Within DFT-PBEsol, BaCa in R-3m is found to have a calculated bandgap of 0.00 eV. tetragonal HfPtPdCu in #119 was studied in DFT-HSE06, where its calculated bandgap equals 0.00 eV. Within DFT-r2SCAN, rhombohedral Cd5S2Se2Te in #160 is found to have a hole conductivity effective mass (directional harmonic mean) of 0.289 mₑ. monoclinic Mg4TaNbN6 in #5 was studied in PET-OMAD-S (machine-learned potential), where its bulk elastic modulus equals 149 GPa.